Calculated properties

Calculations on Hf3WO8 (space group C222) with r²SCAN yield a cell volume per atom of 13.5 Å³/atom. With PBEsol+D3(BJ), we obtain for rhombohedral Sb (space group R-3m) (remark: doubtful) a D(E) averaged from about 0.2 eV below to about 0.2 eV above E_F of 0.086 states/eV per atom.